| Formula | Space group | System | Theory | Remark | Result |
|---|---|---|---|---|---|
| Ge(100)-(2×1), with one OH and one H on each dimer, and every OH on the same side of the row | - | band of the rock of CH3 bonded to N (mixed with the antisymmetric deformation of CH3 bonded to N; the highest in wavenumber of 3 such; 3 modes per cell) at the reacting site after the step O-H* + Hf(NMe2)4 → O-Hf(NMe2)3* + HNMe2, 1.3 nm² cell | PBEsol | the product may have lower forms | ω$_{harm}$ (intensity-weighted mean) 1230 cm⁻¹ |
| aqueous conversion of [AlF5(H2O)]²⁻ (octahedral, singlet) to [AlF5]²⁻ (trigonal bipyramidal, singlet) | - | atom balance closed with H2O(liq) | ωB97M-V/SMD//B3LYP-D4 with 12 explicit outer waters and a learned potential's vibrations | not checked against measurements; unsure by about 10 kJ/mol | standard Gibbs free energy change at 25 °C 6.0 kJ mol⁻¹ |
| indium gallium oxide (amorphous, 1 In per 1 Ga) | - | O atom (of a hydroxyl; neighbours Ga at 1.96 Å (which has 5 O), In at 2.09 Å (6 O); H at 1.008 Å; 1.01 Å from the defect) at interstitial H (charge +1; as a hydroxyl; nearest metals Ga at 2.5 Å, Ga at 2.7 Å, In at 2.7 Å, In at 2.7 Å and Ga at 2.8 Å), 1 eV broadening applied, energy calibrant: measured ZnO peak | r²SCAN with a full core hole | not checked against measurements; a learned potential made the glass | σ$_{peak}$ (O K-edge absorption, 1st of 2 peaks) 0.90 Mb; O K-edge XANES peak height (absolute cross section, 2nd of 2 peaks) 1.25 Mb |
| gas-phase dissociative electron attachment e⁻ + ZnEt(nPr) → ZnEt⁻ + nPr | - | - | PBE0-D3(BJ)//ωB97X-D3(BJ) | not checked against measurements | thermochemical threshold E$_{th}$(0 K) 2.00 eV |
| bare Ru(0001) | - | reaction Ru(dmbd)(CO)3 → Ru(dmbd)(CO)3* (between the inhibitors; Ru(dmbd)(CO)3 = tricarbonyl(2,3-dimethylbutadiene)ruthenium) at a full inhibitor layer of acetylacetone (enol) (bound by Hacac → C5H7O2* + ½ H2; 2.5 per nm²), less one molecule per cell,, 1.57 nm² cell | r²SCAN+rVV10 | not checked against measurements; the top may be a constrained point on the way into the layer | E$_{TS}$ relative to the separated reactants -0.52 eV; activation barrier relative to the adsorbed state 0.52 eV |
| HfO$_2$ | Pca2$_1$ | oxygen vacancy defect, on O bonded to 4 Hf at 2.18 Å on average, magnetization 1 μB per cell at charge +1 and 0 μB per cell at charge 0, not the lowest-energy form at charge +1 | HSE06 | such values missed their lab check | PL FWHM (0 K, electron capture, initial charge +1) 0.47 eV; emission FWHM at 0 K for hole capture in charge state 0 0.48 eV |
| N_O in amorphous In-Ga oxide (In:Ga = 3:1) | - | at the oxygen site bound to gallium at 1.81 and 1.99 Å and to indium at 2.10 Å before defect formation | r2SCAN | a learned potential made the glass; not checked against measurements, and a related check on crystals missed; one site in one model; includes a lasting rearrangement of the glass | (+/-) transition level above the valence band 1.16 eV |
| gaseous SOF2 | - | name: thionyl fluoride | ωB97X-D3(BJ) | - | distance between the sulfur and oxygen atoms 1.419 Å; centre-to-ligand S–F distance 1.590 Å; ∠F–S–F 93 degrees; ∠F–S–O 106 degrees |
| YAl$_3$N$_4$ | Cm | nitrogen-site boron, ordered alloy structure, 2a position with a local environment of 2 Al and 2 Y, site–neighbour distances averaging 1.99 Å | r2SCAN | - | minimum B–N interatomic distance in charge state +5 1.51 Å; distance of the B atom from the lattice site, charge +5 2.84 Å; minimum B–N interatomic distance in charge state +4 1.52 Å; distance of the B atom from the lattice site, charge +4 2.74 Å; minimum B–N interatomic distance in charge state +2 1.32 Å; distance of the B atom from the lattice site, charge +2 2.35 Å |
| amorphous SiO2 with 4.1 OH per nm² | - | reaction O-H* + AlMe2(OiPr) → O-AlMe2* + iPrOH (AlMe2(OiPr) = isopropoxodimethylaluminium) at a full inhibitor layer of (dimethylamino)trimethylsilane (bound by SiMe3(NMe2) + H* → SiC3H9* + C2H7N; 2.8 per nm²), less one molecule per cell,, 1.45 nm² cell, gas at 10 Pa | transition-state theory on optB88-vdW//r²SCAN+rVV10 | not checked against measurements; from a constrained structure, not a true saddle; one patch of a glass that a learned potential made; the slab has a lower form; the true top may be higher; with estimated vibrations | log10 of the net rate per site in s⁻¹ at 150 °C, ignoring competing reactions 4.4; log10 of the net rate per site in s⁻¹ at 250 °C, ignoring competing reactions 4.2; log10 of the net rate per site in s⁻¹ at 350 °C, ignoring competing reactions 3.6 |
| fluorinated wurtzite ZnO(0001), with 5.6 bridging F per nm², after adsorbing 7.4 HF per nm² | - | reaction HF(g) → HF(surface, split or whole), 1.08 nm² cell | rev-vdW-DF2//r²SCAN+rVV10 | not checked against measurements; a rebuilt layer, which a real surface needn't reach; the polar slab has an unscreened field | avg. reaction energy, zero to current coverage -1.18 eV; average reaction energy from 5.6 per nm² to this coverage -0.62 eV |
| amorphous mixed oxide of indium, gallium and zinc in the atomic proportions 1:1:2 | - | Zn atom (neighbours O at 1.93, 1.95, 1.95 and 2.12 Å; H at 1.96 Å; nearest metal Zn at 2.98 Å; 1.96 Å from the defect) at interstitial H (charge 0; as H on metal; nearest metals Zn at 1.7 Å, Zn at 2.0 Å, Ga at 2.6 Å, Ga at 3.3 Å and In at 3.3 Å) | LAK on r²SCAN geometries | a learned potential made the glass; the structure isn't a minimum in HSE06; this form is never the stable one in HSE06 | atomic s spin population ρ$_s$ in the PAW sphere -0.009 electrons; atomic p spin population (PAW sphere) -0.007 electrons; atomic d spin population ρ$_d$ within the PAW radius 0.041 electrons |